Calculations on a Ga atom (neighbours O at 1.81, 1.82 and 1.83 Å; nearest metal Ga at 2.71 Å; 1.75 Å from the defect) at an O vacancy (charge +1; the missing O was bonded to 1 In and 2 Ga; nearest metals Ga at 1.7 Å, Ga at 1.7 Å, In at 2.6 Å, In at 3.6 Å and In at 3.9 Å) in a-InGaO (In:Ga = 1:1) with LAK on r²SCAN geometries (remark: not checked against measurements; a learned potential made the glass; the isotropic part lacks core polarization; this form is never the stable one in HSE06) yield an isotropic hyperfine parameter for ⁶⁹Ga of 577 MHz, a principal ⁶⁹Ga hyperfine coupling constant of smallest magnitude of 521 MHz, a ⁶⁹Ga hyperfine tensor eigenvalue of second-largest magnitude of 524 MHz and a ⁶⁹Ga hyperfine coupling A_zz (largest-magnitude principal value) of 688 MHz.
Calculations on 2,2,6,6-tetramethyl-3,5-heptanedione (enol) adsorbed on α-cristobalite SiO2(101) with 4.9 single silanols per nm² (coverage 0.61 per nm², intact) with RPBE-D3//r²SCAN+rVV10 (remark: the same calculation in r2SCAN+rVV10 missed its lab check) yield an adsorption energy, defined as E(adsorbate/surface) − E(surface) − E(free adsorbate) of -1.01 eV.
With CCSD(T)//ωB97X-D3(BJ), we obtain for the gas-phase insertion WF6 + SiF2 → W(SiF3)F5 (remark: the same calculation in ωB97M-V missed its lab check on transition metals' reaction enthalpies) a 298 K reaction enthalpy of -109.3 kJ mol⁻¹.
Calculations on an O vacancy near the interface of SiO2 on Si0.75Ge0.25(001) strained to Si (2.0 Å into the amorphous SiO2 from interface 1, total charge 0, reaction: Si-Si + H2 → Si-H + H-Si) with DFT-r2SCAN (remark: one path at one site in one model; may include a change elsewhere in the stack; the reactants have a lower arrangement; not checked against measurements) yield an E_a,fwd of 1.80 eV and an energy of the final state relative to the initial state of -0.57 eV.
With scalar-relativistic r²SCAN, we obtain for an isolated neutral Rb–Cd atom pair (lowest electronic state found, unrestricted calculation) a S² expectation value at an internuclear distance of 1.3 Å of 0.76, a S² expectation value at an internuclear distance of 1.4 Å of 0.76, a S² expectation value at an internuclear distance of 1.5 Å of 0.76, a S² expectation value at an internuclear distance of 1.6 Å of 0.76, a S² expectation value at an internuclear distance of 1.8 Å of 0.76 and a S² expectation value at an internuclear distance of 2 Å of 0.76.
With DFT-HSE06, we obtain for interstitial Ti in YAG (Y3Al5O12) [Ia-3d] a nearest-neighbour distance d_NN of Ti (neighbour: O), charge +4 of 1.79 Å, a nearest-neighbour distance d_NN of Ti (neighbour: O), charge +3 of 1.78 Å, a nearest-neighbour distance d_NN of Ti (neighbour: O), charge +2 of 1.93 Å, a nearest-neighbour distance d_NN of Ti (neighbour: O), charge 0 of 2.10 Å and a nearest-neighbour distance d_NN of Ti (neighbour: O), charge -2 of 2.12 Å.
With ωB97M-V//ωB97X-D3(BJ), we obtain for the removal of OH from gaseous GeO(OH)2 to leave GeO(OH) (remark: not checked against measurements) a ΔE_diss(0 K) of 3.81 eV.
With DFT-HSE06, we obtain for Si at the Hf position paired with a vacancy on the O sublattice in ferroelectric orthorhombic HfO2 (charge-state-specific ground-state geometry) (remark: not checked against measurements) an Ω_rel for q = +1 with E_F at the valence-band maximum of -9.4 Å^3 and a relaxation volume of the defect with charge +1, electron chemical potential at the CBM of -8.0 Å^3.
With rev-vdW-DF2, we obtain for SiH3I(ads) on CoSi(100) with Co/Si termination (remark: some starts fell apart, so it may be short-lived) a nearest-neighbour Si_ads–Co_surf distance of 2.23 Å, a nearest-neighbour H_ads–Co_surf distance of 1.54 Å, a nearest-neighbour I_ads–Co_surf distance of 2.59 Å, a maximum Si-H bond length within the adsorbate of 1.81 Å and a silicon–iodine bond length in the adsorbate of 2.71 Å.
Calculations on a C atom (bonded to H, O and 2 C) of intact adsorbed AlMe2(OiPr) on bare TiSi2 (001) substrate (C54 phase) (surface concentration Γ = 0.64 nm⁻²) with PBEsol ΔSCF on r²SCAN+rVV10 geometries (remark: its lab check passed, but had no case like this; the thin slab distorts; the surface is metastable, as it has a lower form; a bond of the surface opens) yield a C 1s binding energy (referenced to the Fermi level, calibrated to one measured line) of 286.91 eV.
With r²SCAN+rVV10, we obtain for one N2 molecule in Si40O40N18C10H14 model of amorphous SiOCN with 11 at.% hydrogen (static geometry at the minimum-energy site of one simulation cell, centre 2.8 Å from the closest atom of the guest-free glass, closest contact N···H = 2.56 Å) (remark: the glass is a bond-switching model; for the intact gas, which may also react with the glass) a sum of the net Bader charges of the molecule's atoms of -0.01 e, a molecular bond length of 1.112 Å, a maximum host-atom displacement of 0.07 Å and a glass-network distortion energy ΔE_dist of 0.00 eV.
With ωB97M-V//ωB97X-D3(BJ), we obtain for the gas-phase dissociative electron attachment e⁻ + AgS → Ag + S⁻ (remark: not checked against measurements) a thermodynamic energy threshold E_thr at 0 K of 0.28 eV.